{"formula": "surface reaction HCOOH* → CHOH* + O* over Rh(111) in the presence of 1.9 adsorbed acac groups per nm²", "case": "1.57 nm² cell, acac: acetylacetonate", "xc": "RPBE//rev-vdW-DF2", "remark": "the barrier may be too high, as the path starts above the reactants' lowest state", "reaction barrier measured from the adsorbed reactant [eV]": 1.43, "reverse activation barrier from the separately adsorbed products [eV]": 0.85, "ETS relative to the gas-phase reactant [eV]": 1.50}
{"formula": "SiCl₂CH₃* → SiClCH₃* + Cl* on Si-terminated HfSi(210) (b < c < a)", "xc": "r2SCAN+rVV10//rev-vdW-DF2", "remark": "the same calculation in rev-vdW-DF2 missed its lab check", "reaction barrier measured from the adsorbed reactant [eV]": 0.13}
{"formula": "reaction Zr(CH3O)* → Zr* + CH3O* on Si-terminated ZrSi2(021) (axes c < a < b)", "xc": "optB88-vdW//rev-vdW-DF2", "remark": "the same calculation in rev-vdW-DF2 missed its lab check; a much lower path may exist", "reaction barrier measured from the adsorbed reactant [eV]": 1.70}
{"formula": "dissociation of adsorbed NHN into adsorbed N₂ and H on Ir(100)", "xc": "rev-vdW-DF2", "remark": "this method missed its lab check", "reaction barrier measured from the adsorbed reactant [eV]": 0.96}
{"formula": "reaction Al(CH₃CH(CH₂)CH₃)(Cp)* → Al(Cp)* + CH₃CH(CH₂)CH₃* on Al-terminated Ni₂Al₃(10-11)", "xc": "rev-vdW-DF2", "remark": "this method missed its lab check", "reaction barrier measured from the adsorbed reactant [eV]": 0.53}
{"formula": "SiH₃N(CH₃)₂* dissociation to SiH₂N(CH₃)₂* and H* on the Co/Si-terminated CoSi(100) surface at a preadsorbed CO coverage of 3.4 nm⁻²", "case": "simulation cell of 1.17 nm² in the surface plane", "xc": "rev-vdW-DF2", "remark": "this method missed its lab check on clean surfaces' barriers; an adsorbed state may be short-lived; it may split as it lands", "reaction barrier measured from the adsorbed reactant [eV]": 0.12}
{"formula": "C2(ads) → 2 C(ads) on RuAl(110) (Al/Ru termination)", "xc": "r2SCAN+rVV10//rev-vdW-DF2", "remark": "the same calculation in rev-vdW-DF2 missed its lab check; the slab's lower magnetic state isn't used", "reaction barrier measured from the adsorbed reactant [eV]": 1.13}
{"formula": "the reaction TiCpCl3* → TiCl3* + (Cp)* on Al-terminated Al3Ti(110) precovered with 5.0 C2H5 per nm²", "case": "1.4 nm² cell", "xc": "rev-vdW-DF2", "remark": "this method missed its lab check on clean surfaces' barriers; the program warned about an electronic state; the layer rearranges into a higher form than its reference, and a lower one may exist; a lower path, on which other bonds change too, may exist", "reaction barrier measured from the adsorbed reactant [eV]": 3.76, "ETS relative to the gas-phase reactant [eV]": 3.29}
{"formula": "reaction Ni(CH2CHCH2)(Cp)* → Ni(CH2CHCH2)* + (Cp)* on Si-terminated NiSi2(111) precovered with 5.2 CH2CHCH2 per nm²", "case": "simulation cell of 1.15 nm² in the surface plane", "xc": "r2SCAN+rVV10//rev-vdW-DF2", "remark": "the same calculation in rev-vdW-DF2 missed its lab check on clean surfaces' barriers; the surface itself rearranges; the layer rearranges into a lower form than its reference; counts from the reactant's rearranged layer; the top may be too high, as its layer is in a higher form than the reactant's; the search may have missed a lower arrangement of the layer; a lower path may have been missed; only an estimate, as no saddle converged", "reaction barrier measured from the adsorbed reactant [eV]": 4.47}
{"formula": "NbF₅(ads) → NbF₄(ads) + F(ads) on NbSi₂(10-12) (Si termination, Si precoverage 13.7 nm⁻²)", "case": "simulation cell of 1.53 nm² in the surface plane", "xc": "rev-vdW-DF2", "remark": "this method missed its lab check on clean surfaces' barriers; a ligand has nearly left the adsorbed molecule; the layer has a lower arrangement that the search missed", "reaction barrier measured from the adsorbed reactant [eV]": 0.03}
{"formula": "C₂H₅* → C₂H₄* + H* on the Si-terminated Mo₅Si₃(110) surface", "xc": "RPBE//rev-vdW-DF2", "reaction barrier measured from the adsorbed reactant [eV]": 1.39}
{"formula": "surface reaction Al(C₂H₅)I₂* → Al(C₂H₅)I* + I* over θ-CuAl₂(101) (Al/Cu termination)", "xc": "optB88-vdW//rev-vdW-DF2", "remark": "the same calculation in rev-vdW-DF2 missed its lab check", "reaction barrier measured from the adsorbed reactant [eV]": 0.01, "ETS relative to the gas-phase reactant [eV]": -1.87}
{"formula": "reaction Ni(acac)2* → Ni(acac)* + acac* on Al/Ni-terminated NiAl(110) precovered with 1.2 acac per nm²", "case": "1.64 nm² cell, acac: acetylacetonate", "xc": "optB88-vdW//rev-vdW-DF2", "remark": "the same calculation in rev-vdW-DF2 missed its lab check on clean surfaces' barriers; the barrier may be far too high, as the path may not begin at the reactant's lowest pose; the path may rise further; only an estimate, as no saddle converged", "reaction barrier measured from the adsorbed reactant [eV]": 0.76, "ETS relative to the gas-phase reactant [eV]": -1.66}
{"formula": "cleavage of CH₃I* into CH₃* and I* on Al/Cu-terminated η2-CuAl(001) (setting with b shortest and a longest)", "xc": "rev-vdW-DF2", "remark": "this method missed its lab check", "reaction barrier measured from the adsorbed reactant [eV]": 0.45, "ETS relative to the gas-phase reactant [eV]": -0.15}
{"formula": "reaction Co(acac)3* → Co(acac)2* + acac* on Si-terminated CoSi2(111) precovered with 5.4 Cl per nm²", "case": "1.49 nm² cell, acac: acetylacetonate", "xc": "RPBE//rev-vdW-DF2", "remark": "the barrier may be far too high, as the path may not begin at the reactant's lowest pose; a lower path may have been missed; DFT didn't follow the whole path; the reactant is unbound in this method, so this means little", "reaction barrier measured from the adsorbed reactant [eV]": 0.27}
{"formula": "dissociation of adsorbed NO into adsorbed N and O on Si/Ti-terminated Ti₅Si₃(0001)", "xc": "optB88-vdW//rev-vdW-DF2", "remark": "the same calculation in rev-vdW-DF2 missed its lab check; the program warned about an electronic state", "reaction barrier measured from the adsorbed reactant [eV]": 0.14}
{"formula": "HI* → H* + I* on CO-precovered Mo(110) (12.5 CO/nm²)", "case": "simulation cell of 1.12 nm² in the surface plane", "xc": "optB88-vdW//rev-vdW-DF2", "remark": "the same calculation in rev-vdW-DF2 missed its lab check on clean surfaces' barriers; the saddle is mainly another motion than the bond's breaking", "reaction barrier measured from the adsorbed reactant [eV]": 0.92, "reverse activation barrier from the separately adsorbed products [eV]": 1.75, "ETS relative to the gas-phase reactant [eV]": 0.71}
{"formula": "the reaction Ru(chd)(CO)3* → Ru(CO)3* + chd* on Ru(10-15) precovered with 5.9 NH per nm²", "case": "1.69 nm² cell, chd: 1,3-cyclohexadiene", "xc": "RPBE//rev-vdW-DF2", "remark": "the layer rearranges into a higher form than its reference, and a lower one may exist; an adsorbed state may be short-lived; the search may have missed a lower arrangement of the layer; DFT didn't follow the whole path", "reaction barrier measured from the adsorbed reactant [eV]": 1.99}
{"formula": "surface reaction SiH₂CH₃_ads → SiHCH₃_ads + H_ads on C54-type TiSi₂(131) terminated by both Si and Ti atoms (axis convention a < b < c)", "xc": "r2SCAN+rVV10//rev-vdW-DF2", "remark": "the same calculation in rev-vdW-DF2 missed its lab check", "reaction barrier measured from the adsorbed reactant [eV]": 0.37}
{"formula": "reaction Al(CH3)2Cl* → Al(CH3)2* + Cl* on Al-terminated γ-TiAl(110) precovered with 7.3 Br per nm²", "case": "simulation cell of 1.37 nm² in the surface plane", "xc": "r2SCAN+rVV10//rev-vdW-DF2", "remark": "the same calculation in rev-vdW-DF2 missed its lab check on clean surfaces' barriers; the surface itself rearranges; the layer has a lower arrangement that the search missed; may include a further rebuilding of the surface; the slab's lower magnetic state isn't used", "reaction barrier measured from the adsorbed reactant [eV]": 0.57}
{"formula": "the reaction MoH2Cp2* → MoH2(cyclo[CCHCHCHCH])(Cp)* + H* on Mo/Si-terminated tetragonal MoSi2(110)", "xc": "optB88-vdW//rev-vdW-DF2", "remark": "the same calculation in rev-vdW-DF2 missed its lab check", "reaction barrier measured from the adsorbed reactant [eV]": 0.53, "ETS relative to the gas-phase reactant [eV]": -2.30}
{"formula": "cleavage of ZrI₄* into ZrI₃* + I* on a D0₂₃ ZrAl₃(110) slab terminated by Al", "xc": "r2SCAN+rVV10//rev-vdW-DF2", "remark": "the same calculation in rev-vdW-DF2 missed its lab check", "reaction barrier measured from the adsorbed reactant [eV]": 0.63, "ETS relative to the gas-phase reactant [eV]": -2.26}
{"formula": "reaction AlH(CH3)2* → AlH(CH3)* + CH3* on Al/Sc-terminated Al3Sc(111) precovered with 2.5 Me-amd per nm²", "case": "2.03 nm² cell, Me-amd: N,N'-dimethylacetamidinate", "xc": "optB88-vdW//rev-vdW-DF2", "remark": "the same calculation in rev-vdW-DF2 missed its lab check on clean surfaces' barriers; the barrier may be too high, as the path starts above the reactants' lowest state; the surface itself rearranges; the layer rearranges into a higher form than its reference, and a lower one may exist", "reaction barrier measured from the adsorbed reactant [eV]": 0.72, "reverse activation barrier from the separately adsorbed products [eV]": 0.57, "ETS relative to the gas-phase reactant [eV]": -0.96}
{"formula": "dissociation of adsorbed WO(C₆H₆) into adsorbed W(C₆H₆) and O on W(110)", "xc": "optB88-vdW//rev-vdW-DF2", "remark": "the same calculation in rev-vdW-DF2 missed its lab check; an adsorbate's ring lies on the surface, and has nearly left its metal; the barrier may be far too high, as the path may not begin at the reactant's lowest pose", "reaction barrier measured from the adsorbed reactant [eV]": 1.10}